Relaxed structures from a DFT study of C on Si's site near the interface of nitrided SiO2 on the polar faces of 4H-SiC

They can include metastable forms and reference structures, such as a clean host or a free molecule. Learned potentials proposed many of the starting structures, and made any amorphous part.

A periodic cell (C84H3N13O62Si121, charge -2), relaxed in r2SCAN:
283
Lattice="11.0972 0 0 -0.4268 11.089 0 -0.4669 -0.38 26.8402" pbc="T T T"
C 7.967 0.644 0.441
C 2.027 2.071 0.704
C 10.131 2.966 0.661
C 3.296 7.282 0.689
C 0.235 7.98 0.666
C 6.356 6.516 0.759
N 5.388 9.551 0.848
N 5 1.376 0.899
N 7.085 3.621 0.928
C 1.252 5.064 0.906
N 8.401 8.762 0.87
N 2.453 10.253 0.931
N 10.55 10.971 0.862
N 4.199 4.287 0.972
N 9.268 5.83 0.977
Si 7.112 9.998 1.144
Si 9.691 1.165 1.157
Si 6.722 1.893 1.243
Si 1.568 0.331 1.322
Si 3.76 2.584 1.338
Si 8.785 4.118 1.322
Si 5.034 7.852 1.26
Si 2.005 8.559 1.318
Si 10.056 9.3 1.272
Si 4.146 10.761 1.332
Si 0.739 3.333 1.375
Si 5.853 4.771 1.416
Si 2.959 5.513 1.436
Si -0.143 6.254 1.425
Si 8.073 7.073 1.383
C 9.678 1.131 3.141
C 7.129 10.01 3.15
C 1.579 0.377 3.228
C 6.71 1.846 3.191
C 3.713 2.589 3.245
C 8.834 4.083 3.24
C 4.999 7.765 3.19
C 2 8.497 3.223
C 10.129 9.243 3.196
C 4.145 10.731 3.233
C 0.736 3.328 3.265
C 5.861 4.821 3.291
C 2.895 5.564 3.305
C -0.115 6.295 3.295
C 7.988 7.05 3.268
Si 6.289 0.135 3.829
Si 0.283 1.598 3.834
Si 8.408 2.345 3.817
Si 6.708 8.297 3.831
Si 3.719 9.004 3.84
Si 0.722 9.742 3.847
Si 8.831 10.494 3.789
Si 3.288 0.867 3.862
Si 5.435 3.073 3.861
Si 2.447 3.822 3.884
Si 10.54 4.558 3.876
Si 7.569 5.316 3.882
Si 4.595 6.057 3.893
Si 1.594 6.785 3.887
Si 9.694 7.541 3.878
C 8.412 2.349 5.747
C 8.835 10.481 5.727
C 6.279 0.134 5.757
C 3.29 0.87 5.771
C 0.296 1.604 5.752
C 5.433 3.089 5.77
C 2.445 3.83 5.782
C 10.547 4.568 5.777
C 7.561 5.318 5.783
C 4.585 6.059 5.79
C 1.588 6.789 5.789
C 9.69 7.536 5.779
C 6.697 8.276 5.758
C 3.715 9 5.763
C 0.729 9.735 5.759
Si 1.579 0.371 6.369
Si 9.686 1.109 6.357
Si 6.711 1.856 6.38
Si 3.729 2.597 6.384
Si 0.731 3.331 6.377
Si 8.833 4.077 6.374
Si 5.857 4.817 6.396
Si 2.877 5.559 6.393
Si -0.13 6.301 6.385
Si 7.979 7.045 6.391
Si 4.999 7.781 6.399
Si 2.009 8.512 6.399
Si 10.114 9.261 6.38
Si 7.13 9.997 6.374
Si 4.146 10.728 6.384
C 1.582 0.366 8.266
C 9.686 1.105 8.257
C 6.706 1.861 8.291
C 3.732 2.603 8.279
C 0.733 3.337 8.277
C 8.826 4.086 8.265
C 5.849 4.819 8.302
C 2.876 5.561 8.287
C -0.135 6.307 8.277
C 7.98 7.042 8.302
C 4.992 7.776 8.305
C 2.005 8.511 8.311
C 10.116 9.261 8.292
C 7.126 9.993 8.289
C 4.14 10.727 8.299
Si -0.121 -0.104 8.913
Si 7.984 0.628 8.915
Si 4.998 1.366 8.921
Si 2.032 2.081 8.87
Si 10.091 2.837 8.85
Si 7.13 3.59 8.92
Si 4.144 4.326 8.933
Si 1.161 5.094 8.877
Si 9.266 5.803 8.916
Si 6.271 6.544 8.933
Si 3.287 7.279 8.943
Si 0.289 8.022 8.933
Si 8.41 8.771 8.922
Si 5.42 9.495 8.932
Si 2.429 10.237 8.935
C 2.041 2.072 10.742
C 10.082 2.837 10.711
C 1.162 5.109 10.749
C -0.114 -0.095 10.831
C 7.983 0.634 10.827
C 4.99 1.367 10.83
C 7.134 3.597 10.83
C 9.269 5.801 10.833
C 6.272 6.544 10.843
C 8.41 8.78 10.829
C 5.411 9.483 10.845
C 4.144 4.33 10.857
C 3.275 7.272 10.863
C 0.276 8.02 10.855
C 2.421 10.232 10.859
Si 0.728 3.337 11.148
Si 9.704 1.145 11.43
Si 6.695 1.873 11.442
Si 8.861 4.064 11.435
Si 7.988 7.049 11.436
Si 1.585 0.397 11.489
Si 3.702 2.602 11.458
Si 5.861 4.821 11.484
Si 2.841 5.544 11.489
Si -0.124 6.28 11.486
Si 4.981 7.75 11.496
Si 1.98 8.5 11.484
Si 10.113 9.283 11.469
Si 7.116 10 11.451
Si 4.137 10.727 11.457
C 0.728 3.333 12.876
C 9.719 1.172 13.339
C 6.677 1.884 13.321
C 7.995 7.061 13.309
C 7.105 10.01 13.347
C 3.684 2.613 13.378
C 8.896 4.051 13.366
C 5.899 4.829 13.415
C 2.818 5.507 13.44
C 4.96 7.719 13.433
C 1.961 8.494 13.377
C 10.105 9.317 13.386
C 4.133 10.713 13.354
C 1.585 0.42 13.488
C -0.131 6.261 13.458
Si 0.352 1.842 13.898
Si 8.4 2.357 13.938
Si 2.206 3.739 13.894
Si -0.379 4.388 13.906
Si 7.66 5.335 13.937
Si 3.676 8.987 13.94
Si 6.25 0.16 13.957
Si 3.326 0.887 14.003
Si 5.415 3.124 14.015
Si 9.672 7.594 13.973
Si 6.693 8.264 13.978
Si 8.798 10.556 13.954
Si 4.542 5.953 14.086
Si 1.566 6.748 14.1
Si 0.707 9.752 14.075
C 0.728 3.302 15.2
H 6.71 8.26 15.46
O 3.622 0.955 15.63
O 8.38 2.182 15.581
O 7.958 5.467 15.552
O 3.474 8.961 15.567
O 8.552 10.735 15.595
N 6.293 0.401 15.707
O 4.519 5.637 15.729
N 9.498 7.805 15.689
N 5.357 3.085 15.787
N 0.716 9.458 15.828
N 1.64 6.833 15.885
Si 7.915 0.745 16.222
Si 5.033 1.44 16.318
H 0.712 3.275 16.289
Si 2.118 8.488 16.327
Si 8.982 6.347 16.45
O 10.357 5.47 16.712
Si -0.634 8.811 16.736
Si 5.002 4.47 16.791
Si 0.613 6.28 17.19
O 6.118 5.199 17.728
O 0.028 7.702 17.734
O 7.922 0.847 17.803
O 8.208 6.801 17.763
O 4.849 1.447 17.927
O 3.966 3.876 17.94
O 2.555 8.57 17.859
O 9.79 9.706 17.906
O 1.187 5.679 18.6
Si 6.878 6.36 18.564
O 5.958 7.68 18.764
Si 3.997 2.508 18.85
O 0.225 0.653 18.957
O 2.479 1.985 19.08
Si 7.588 0.369 19.315
O 5.949 10.369 19.312
Si 9.968 10.454 19.343
Si 2.45 8.904 19.432
O 2.042 10.461 19.564
Si 1.652 0.77 19.735
Si 5.535 8.863 19.805
O 8.48 10.72 19.843
O 7.468 5.789 19.941
Si 0.702 6.373 20.037
O 3.938 8.759 20.041
O 10.169 6.17 20.118
O 1.394 7.861 20.094
O 7.431 1.711 20.178
O 4.667 2.587 20.305
O -0.453 9.855 20.725
Si 8.831 5.472 20.769
O 8.945 3.849 20.853
O 6.308 8.557 21.173
O 1.275 0.934 21.313
Si 7.948 2.678 21.409
O 1.276 5.659 21.369
Si 5.176 2.542 21.858
O 6.563 3.379 21.902
Si 0.097 10.732 22.022
O 8.608 6.09 22.224
O 5.557 1.076 22.432
O 8.707 1.814 22.517
O 7.554 10.485 22.502
Si 6.616 9.195 22.629
O 3.977 3.132 22.748
O 1.262 9.969 22.861
O 10.454 0.023 23.049
Si 1.373 5.836 22.979
O 5.229 9.69 23.285
Si 8.899 0.431 23.358
O 2.49 6.924 23.404
Si 7.783 6.536 23.524
O 7.372 8.083 23.465
O 1.851 4.416 23.556
O -0.005 6.332 23.649
O 6.426 5.671 23.674
Si 5.369 0.126 23.757
O 3.78 0.21 24.001
Si 3.197 3.678 24.049
Si 2.064 10.372 24.226
O 4.221 4.688 24.784
Si 5.343 5.843 24.846
O 8.729 6.468 24.805
O 4.647 7.312 24.756
Si 3.05 7.517 24.799
O 8.581 0.259 24.949
O 8.404 3.09 24.916
O 2.57 9.032 24.953
O 6.254 0.553 25.054
O 0.006 2.242 25.141
O 2.683 2.546 25.073
Si 10.278 6.169 25.056
O 1.523 0.149 25.171
O 10.449 4.654 25.522
Si 9.767 3.121 25.62
C 7.386 -0.124 25.7
Si 1.42 1.694 25.668
O 2.543 6.677 26.107
O -0.233 7.335 26.066
O 6.178 5.844 26.219
H 0.842 4.699 26.66

A periodic cell (C84H3N13O62Si121, charge -2), relaxed in r2SCAN:
283
Lattice="11.0972 0 0 -0.4268 11.089 0 -0.4669 -0.38 26.8402" pbc="T T T"
Si 9.67 1.069 0.731
C 10.145 2.973 0.735
C 3.3 7.281 0.723
C 0.217 7.935 0.736
C 7.912 0.593 0.801
C 2.065 2.049 0.774
C 6.347 6.5 0.82
C 1.216 5.04 0.887
N 5.396 9.527 0.941
N 10.578 10.91 0.855
N 4.999 1.348 0.978
N 7.114 3.575 0.994
N 4.206 4.259 1.019
N 9.253 5.815 1.038
N 8.38 8.758 0.956
N 2.456 10.222 0.972
Si 5.033 7.838 1.341
Si 10.046 9.276 1.335
Si 7.105 10.006 1.349
Si 1.571 0.299 1.375
Si 6.723 1.823 1.378
Si 3.785 2.559 1.432
Si 8.787 4.105 1.437
Si 2.954 5.495 1.443
Si 2.001 8.535 1.368
Si 4.148 10.733 1.4
Si 0.759 3.302 1.453
Si 5.865 4.739 1.469
Si -0.159 6.234 1.496
Si 8.056 7.066 1.457
C 10.128 9.226 3.249
C 1.576 0.36 3.274
C 9.703 1.115 3.3
C 6.7 1.848 3.301
C 3.72 2.575 3.318
C 0.743 3.313 3.319
C 8.84 4.059 3.316
C 5.861 4.803 3.341
C 2.883 5.545 3.319
C 7.983 7.029 3.332
C 4.994 7.745 3.256
C 1.996 8.479 3.268
C 7.122 9.973 3.281
C 4.141 10.713 3.296
C -0.118 6.269 3.35
Si 6.286 0.122 3.913
Si 3.282 0.847 3.919
Si 0.262 1.572 3.898
Si 8.436 2.298 3.893
Si 5.439 3.064 3.943
Si 2.448 3.808 3.935
Si 10.544 4.535 3.94
Si 7.568 5.295 3.945
Si 4.586 6.037 3.934
Si 1.592 6.768 3.931
Si 9.691 7.528 3.934
Si 6.703 8.27 3.918
Si 3.713 8.988 3.898
Si 0.719 9.727 3.897
Si 8.843 10.509 3.862
C 6.273 0.12 5.826
C 3.288 0.856 5.822
C 0.316 1.595 5.819
C 8.405 2.34 5.821
C 5.426 3.08 5.836
C 2.443 3.821 5.827
C 10.546 4.55 5.83
C 7.557 5.302 5.836
C 4.575 6.042 5.829
C 1.585 6.774 5.829
C 9.688 7.519 5.828
C 6.69 8.252 5.827
C 3.709 8.986 5.813
C 0.725 9.722 5.807
C 8.833 10.453 5.8
Si 1.578 0.36 6.423
Si 9.69 1.094 6.397
Si 6.709 1.846 6.438
Si 3.723 2.585 6.433
Si 0.733 3.314 6.429
Si 8.829 4.059 6.427
Si 5.85 4.806 6.446
Si 2.871 5.546 6.437
Si -0.132 6.284 6.43
Si 7.977 7.027 6.444
Si 4.99 7.763 6.447
Si 2.003 8.499 6.443
Si 10.111 9.245 6.433
Si 7.13 9.979 6.43
Si 4.141 10.714 6.436
C 1.579 0.35 8.313
C 9.685 1.092 8.299
C 6.699 1.849 8.339
C 3.723 2.591 8.32
C 0.731 3.328 8.322
C 8.824 4.078 8.31
C 5.842 4.811 8.342
C 2.87 5.55 8.325
C -0.138 6.296 8.316
C 7.977 7.03 8.345
C 4.983 7.764 8.346
C 10.115 9.245 8.338
C 7.119 9.98 8.335
C 4.131 10.714 8.342
C 1.999 8.498 8.352
Si 2.025 2.067 8.91
Si 10.087 2.824 8.885
Si 1.156 5.083 8.915
Si -0.125 -0.117 8.952
Si 7.982 0.617 8.95
Si 4.989 1.354 8.959
Si 7.126 3.58 8.954
Si 4.136 4.315 8.968
Si 9.263 5.793 8.955
Si 6.266 6.536 8.968
Si 3.279 7.268 8.982
Si 0.285 8.009 8.975
Si 8.405 8.761 8.961
Si 5.413 9.485 8.969
Si 2.422 10.223 8.978
C 10.078 2.828 10.74
C 2.032 2.06 10.776
C 1.154 5.1 10.783
C -0.119 -0.107 10.864
C 7.979 0.625 10.855
C 4.979 1.357 10.859
C 7.129 3.59 10.852
C 4.134 4.321 10.884
C 9.264 5.796 10.864
C 6.264 6.54 10.869
C 3.267 7.264 10.896
C 0.269 8.009 10.892
C 8.403 8.771 10.861
C 5.401 9.478 10.875
C 2.412 10.22 10.896
Si 0.721 3.327 11.176
Si 1.576 0.386 11.524
Si 9.7 1.135 11.452
Si 6.689 1.864 11.454
Si 3.691 2.592 11.482
Si 8.857 4.058 11.452
Si 5.855 4.815 11.494
Si 2.832 5.534 11.517
Si -0.13 6.271 11.519
Si 7.979 7.042 11.462
Si 4.974 7.749 11.518
Si 1.971 8.489 11.52
Si 10.106 9.272 11.497
Si 7.107 9.993 11.476
Si 4.127 10.719 11.486
C 0.722 3.326 12.903
C 6.67 1.879 13.322
C 7.983 7.055 13.33
C 9.714 1.167 13.351
C 3.673 2.606 13.391
C 8.891 4.048 13.369
C 5.892 4.829 13.407
C 4.951 7.728 13.444
C 1.948 8.486 13.41
C 10.092 9.307 13.409
C 7.092 10.007 13.367
C 4.118 10.709 13.381
C 1.574 0.413 13.52
C 2.81 5.503 13.462
C -0.139 6.251 13.485
Si 0.343 1.835 13.923
Si 8.393 2.359 13.924
Si 2.2 3.732 13.918
Si -0.387 4.379 13.928
Si 7.65 5.323 13.94
Si 6.234 0.16 13.967
Si 3.315 0.885 14.031
Si 5.409 3.123 13.996
Si 9.659 7.582 13.991
Si 6.684 8.262 13.999
Si 3.663 8.985 13.969
Si 8.789 10.551 13.96
Si 4.543 5.969 14.063
Si 1.557 6.738 14.129
Si 0.689 9.745 14.101
C 0.718 3.293 15.224
H 6.696 8.257 15.48
O 8.377 2.204 15.56
O 7.952 5.429 15.554
O 3.452 8.962 15.595
O 8.54 10.741 15.596
N 6.277 0.421 15.711
O 3.616 0.971 15.657
N 5.362 3.106 15.749
O 4.561 5.713 15.703
N 9.478 7.776 15.703
N 0.68 9.446 15.85
N 1.627 6.825 15.916
Si 7.908 0.769 16.183
Si 5.031 1.482 16.318
H 0.702 3.267 16.313
Si 2.088 8.486 16.341
Si 8.98 6.304 16.448
Si 4.959 4.492 16.713
O 10.36 5.445 16.726
Si 10.426 8.788 16.753
Si 0.6 6.271 17.222
O 7.921 0.917 17.746
O 3.75 3.952 17.69
O 6.073 5.09 17.74
O 8.189 6.721 17.759
O -0.004 7.689 17.759
O 4.836 1.591 17.929
O 2.489 8.586 17.876
O 9.694 9.659 17.904
Si 6.806 6.327 18.487
O 5.847 7.639 18.477
Si 3.864 2.674 18.705
O 1.15 5.681 18.65
O 0.262 0.592 18.816
O 2.437 1.988 18.996
O 5.966 10.325 19.15
Si 7.539 0.395 19.214
Si 9.939 10.478 19.293
Si 2.434 8.912 19.45
Si 5.523 8.803 19.572
O 2.066 10.475 19.615
Si 1.634 0.769 19.674
O 8.908 -0.198 19.78
O 7.354 5.891 19.934
O 7.234 1.748 20.025
O 3.957 8.729 19.96
O 4.472 3.162 20.104
O 10.111 6.222 20.126
Si 0.656 6.394 20.073
O 1.392 7.863 20.137
O 8.798 3.906 20.691
Si 8.738 5.533 20.709
O -0.486 9.902 20.679
O 6.433 8.362 20.821
O 1.182 1.029 21.213
Si 7.8 2.721 21.211
O 1.184 5.66 21.423
O 5.007 1.092 21.644
Si 4.972 2.708 21.576
O 6.433 3.369 21.807
Si 0.401 -0.227 21.975
O 8.547 6.067 22.214
Si 6.568 9.092 22.248
O 7.69 10.221 22.158
O 8.612 1.86 22.272
O 5.116 9.722 22.567
O 3.959 3.219 22.713
O 1.196 10.162 22.831
O 10.259 0.184 22.87
Si 5.369 0.201 22.976
Si 1.326 5.801 23.032
Si 8.515 0.422 23.069
O 7.046 8.025 23.32
O 2.41 6.921 23.444
Si 7.698 6.579 23.472
O 6.768 0.714 23.57
O 1.836 4.394 23.623
O -0.062 6.206 23.738
O 3.969 0.225 23.815
O 6.468 5.574 23.771
Si 3.235 3.713 24.057
Si 2.178 10.48 24.093
O 8.774 -0.109 24.745
O 8.674 6.733 24.736
O 4.649 7.34 24.685
O 4.212 4.745 24.808
Si 3.051 7.575 24.779
O 2.632 9.112 24.813
Si 5.34 5.882 24.878
O 8.82 2.042 25.062
O 2.874 2.569 25.13
Si 10.125 6.159 25.075
O 1.722 0.238 25.151
O 0.267 2.435 25.253
O 9.889 4.565 25.376
C 8.958 0.803 25.596
Si 1.636 1.728 25.752
Si 9.961 3.02 25.8
O 2.562 6.789 26.125
O -0.275 7.167 26.152
O 6.152 5.894 26.263
H 0.794 4.69 26.636

A periodic cell (C84H3N13O62Si121, charge -1, net moment 1 μB), relaxed in r2SCAN:
283
Lattice="11.0972 0 0 -0.4268 11.089 0 -0.4669 -0.38 26.8402" pbc="T T T"
C 7.966 0.622 0.414
C 2.029 2.065 0.707
C 10.129 2.949 0.671
C 3.293 7.274 0.686
C 0.228 7.969 0.666
C 6.356 6.5 0.751
N 4.992 1.364 0.893
N 7.088 3.597 0.929
C 1.247 5.054 0.892
N 8.387 8.763 0.875
N 5.403 9.543 0.856
N 2.457 10.242 0.93
N 10.556 10.959 0.855
N 4.199 4.276 0.968
N 9.264 5.819 0.976
Si 9.724 1.145 1.162
Si 6.689 1.885 1.248
Si 7.106 9.973 1.234
Si 1.578 0.323 1.324
Si 3.754 2.58 1.343
Si 8.787 4.111 1.333
Si 5.033 7.834 1.262
Si 2.003 8.547 1.321
Si 10.057 9.289 1.278
Si 4.142 10.748 1.339
Si 0.742 3.327 1.38
Si 5.852 4.759 1.414
Si 2.957 5.504 1.432
Si -0.144 6.244 1.427
Si 8.067 7.058 1.387
C 9.675 1.124 3.133
C 1.578 0.369 3.225
C 6.716 1.836 3.183
C 3.715 2.581 3.244
C 8.835 4.077 3.241
C 4.999 7.758 3.188
C 2 8.489 3.222
C 10.129 9.235 3.196
C 7.13 10.01 3.169
C 4.145 10.723 3.233
C 0.738 3.324 3.264
C 5.862 4.815 3.286
C 2.894 5.556 3.299
C -0.115 6.287 3.293
C 7.989 7.045 3.266
Si 6.282 0.133 3.844
Si 0.287 1.595 3.836
Si 8.41 2.342 3.826
Si 6.705 8.283 3.842
Si 3.717 8.995 3.847
Si 8.839 10.488 3.804
Si 3.287 0.86 3.867
Si 5.436 3.071 3.862
Si 2.448 3.816 3.888
Si 10.542 4.552 3.882
Si 7.569 5.31 3.887
Si 4.593 6.049 3.894
Si 1.594 6.777 3.89
Si 9.695 7.532 3.884
Si 0.725 9.733 3.851
C 0.295 1.598 5.747
C 8.413 2.343 5.746
C 8.837 10.477 5.728
C 6.277 0.131 5.759
C 3.29 0.864 5.77
C 5.436 3.082 5.766
C 2.446 3.824 5.781
C 10.547 4.563 5.776
C 7.562 5.314 5.781
C 4.585 6.053 5.787
C 1.589 6.783 5.788
C 9.69 7.531 5.779
C 6.697 8.273 5.758
C 3.715 8.995 5.763
C 0.729 9.729 5.758
Si 1.578 0.366 6.373
Si 9.687 1.105 6.364
Si 6.711 1.852 6.388
Si 3.729 2.592 6.388
Si 0.732 3.327 6.38
Si 8.834 4.073 6.378
Si 5.857 4.812 6.4
Si 2.877 5.554 6.397
Si -0.129 6.296 6.39
Si 7.981 7.04 6.397
Si 4.998 7.775 6.403
Si 2.009 8.506 6.403
Si 10.117 9.254 6.387
Si 7.13 9.993 6.38
Si 4.144 10.723 6.391
C 1.582 0.363 8.264
C 9.687 1.101 8.256
C 6.707 1.858 8.291
C 3.733 2.599 8.277
C 0.733 3.332 8.274
C 8.827 4.082 8.264
C 5.849 4.815 8.3
C 2.877 5.557 8.286
C -0.134 6.303 8.276
C 7.98 7.038 8.301
C 4.992 7.772 8.304
C 2.005 8.507 8.311
C 10.117 9.257 8.291
C 7.126 9.99 8.287
C 4.14 10.723 8.298
Si -0.12 -0.108 8.916
Si 7.985 0.625 8.919
Si 4.998 1.363 8.924
Si 2.033 2.077 8.872
Si 10.092 2.833 8.853
Si 7.131 3.587 8.924
Si 4.144 4.323 8.937
Si 1.162 5.091 8.879
Si 9.267 5.799 8.92
Si 6.272 6.54 8.936
Si 3.287 7.275 8.947
Si 0.29 8.018 8.937
Si 8.41 8.768 8.925
Si 5.42 9.491 8.934
Si 2.428 10.233 8.938
C 2.042 2.07 10.742
C 10.083 2.834 10.71
C 1.162 5.106 10.748
C -0.114 -0.098 10.831
C 7.984 0.632 10.826
C 4.99 1.365 10.829
C 7.135 3.595 10.829
C 9.269 5.799 10.832
C 6.272 6.541 10.842
C 8.411 8.777 10.828
C 5.411 9.481 10.844
C 4.144 4.328 10.856
C 3.276 7.27 10.863
C 0.276 8.018 10.855
C 2.421 10.229 10.858
Si 0.729 3.334 11.149
Si 9.705 1.143 11.432
Si 6.696 1.871 11.443
Si 8.862 4.062 11.437
Si 7.988 7.047 11.438
Si 1.585 0.395 11.492
Si 3.702 2.6 11.46
Si 5.862 4.819 11.485
Si 2.841 5.541 11.492
Si -0.123 6.278 11.489
Si 4.982 7.748 11.498
Si 1.98 8.498 11.486
Si 10.114 9.281 11.471
Si 7.117 9.998 11.453
Si 4.138 10.724 11.458
C 0.729 3.332 12.877
C 9.719 1.171 13.338
C 6.678 1.884 13.32
C 7.996 7.06 13.309
C 7.105 10.009 13.347
C 3.684 2.612 13.377
C 8.896 4.051 13.364
C 5.9 4.829 13.414
C 2.818 5.507 13.44
C 4.96 7.719 13.432
C 1.961 8.493 13.378
C 10.106 9.316 13.386
C 4.133 10.712 13.353
C 1.585 0.42 13.487
C -0.13 6.26 13.458
Si 0.353 1.841 13.899
Si 8.401 2.357 13.935
Si 2.207 3.738 13.895
Si -0.378 4.387 13.907
Si 7.661 5.334 13.937
Si 3.676 8.987 13.941
Si 6.25 0.159 13.957
Si 3.327 0.886 14.004
Si 5.416 3.124 14.015
Si 9.672 7.594 13.974
Si 6.694 8.264 13.979
Si 8.799 10.555 13.953
Si 4.543 5.953 14.084
Si 1.567 6.748 14.101
Si 0.707 9.752 14.076
C 0.728 3.301 15.2
H 6.71 8.259 15.46
O 3.623 0.955 15.63
O 8.382 2.184 15.577
O 7.959 5.466 15.552
O 3.474 8.963 15.567
O 8.554 10.735 15.595
N 6.295 0.402 15.706
O 4.522 5.641 15.728
N 9.499 7.806 15.69
N 5.358 3.087 15.787
N 0.714 9.462 15.829
N 1.641 6.836 15.886
Si 7.919 0.748 16.215
Si 5.034 1.442 16.316
H 0.711 3.275 16.289
Si 2.118 8.492 16.327
Si 8.983 6.347 16.449
O 10.358 5.471 16.715
Si -0.635 8.813 16.737
Si 5.002 4.473 16.788
Si 0.613 6.283 17.189
O 6.114 5.202 17.732
O 0.03 7.706 17.736
O 7.929 0.856 17.797
O 8.208 6.804 17.762
O 4.847 1.45 17.927
O 3.964 3.881 17.936
O 2.554 8.58 17.86
O 9.789 9.707 17.913
O 1.188 5.685 18.603
Si 6.871 6.372 18.555
Si 3.992 2.513 18.84
O 5.951 7.694 18.751
O 0.218 0.66 18.963
O 2.475 1.994 19.08
Si 7.587 0.379 19.301
O 5.945 10.383 19.306
Si 9.962 10.461 19.344
Si 2.446 8.914 19.431
O 2.033 10.47 19.575
Si 1.647 0.781 19.733
Si 5.527 8.876 19.786
O 8.475 10.733 19.847
O 7.455 5.823 19.947
Si 0.701 6.385 20.031
O 3.935 8.775 20.044
O 10.166 6.197 20.113
O 1.395 7.872 20.101
O 7.421 1.723 20.166
O 4.662 2.592 20.3
O -0.466 9.869 20.739
O 8.939 3.875 20.825
Si 8.828 5.5 20.753
O 6.302 8.575 21.162
O 1.272 0.95 21.315
Si 7.943 2.706 21.372
O 1.264 5.663 21.368
Si 5.176 2.562 21.843
O 6.563 3.396 21.894
Si 0.101 10.748 22.02
O 8.613 6.099 22.221
O 5.571 1.095 22.433
O 8.715 1.85 22.489
O 7.556 10.518 22.485
Si 6.635 9.212 22.6
O 3.981 3.129 22.751
O 1.264 9.988 22.866
Si 1.366 5.833 22.975
O 10.458 0.043 23.064
Si 8.909 0.472 23.308
O 5.273 9.706 23.317
O 2.482 6.923 23.405
Si 7.786 6.559 23.51
O 7.401 8.119 23.456
O 1.849 4.414 23.556
Si 5.371 0.141 23.733
O 6.421 5.706 23.661
O -0.011 6.316 23.659
O 3.798 0.209 24.025
Si 3.197 3.684 24.045
Si 2.068 10.374 24.23
O 4.225 4.696 24.775
Si 5.342 5.855 24.839
O 8.716 6.479 24.803
O 4.642 7.323 24.767
Si 3.041 7.514 24.799
O 8.56 0.233 24.928
O 8.4 2.95 24.936
O 2.571 9.032 24.953
O 6.26 0.58 25.06
O 2.694 2.55 25.076
Si 10.262 6.158 25.055
O 1.535 0.151 25.181
O 0.016 2.239 25.151
O 10.39 4.635 25.517
Si 9.764 3.09 25.63
C 7.416 0.147 25.688
Si 1.435 1.697 25.673
O 2.536 6.673 26.106
O -0.241 7.315 26.07
O 6.181 5.841 26.211
H 0.835 4.689 26.646
